{"compound": "germanium", "system": "Co at a substitutional site, at the measured lattice, charge 0, spin 1/2, about C3v symmetry, nucleus: Ge with 4 Ge at 2.45 Å, 6.18 Å from the atom with the most spin, mean of 3 alike", "method": "PBEsol on HSE06 geometries", "remark": "another electronic state than HSE06's; may be spin-contaminated; the isotropic part lacks core polarization", "isotropic ⁷³Ge hyperfine coupling a [MHz]": -11.4, "axial ⁷³Ge hyperfine coupling b (A∥ = a + 2b) [MHz]": -0.36}
{"compound": "α-quartz GeO2", "space_group": "P3121", "system": "Al on Ge's site next to Hf on Ge's site, charge 0, spin 1/2, about C1 symmetry, nucleus: Ge with 4 O at 1.73 to 1.75 Å, 3.62 Å from the atom with the most spin", "method": "DD-PBE0 on HSE06 geometries", "remark": "HSE06, which gave the structure, may spread the hole too far; the isotropic part lacks core polarization", "isotropic ⁷³Ge hyperfine coupling a [MHz]": 5.98, "axial ⁷³Ge hyperfine coupling b (A∥ = a + 2b) [MHz]": -0.11}
{"compound": "zinc-blende SiGe", "system": "complex formed by substitutional Ga on the Si site and a Si-site vacancy, an ordered alloy, charge 0, spin 1/2, about C1 symmetry, nucleus: Ge with 3 Si at 2.40 to 2.41 Å, with the most spin", "method": "PBEsol on HSE06 geometries", "remark": "the isotropic part lacks core polarization", "isotropic ⁷³Ge hyperfine coupling a [MHz]": -81.4, "axial ⁷³Ge hyperfine coupling b (A∥ = a + 2b) [MHz]": -10.7}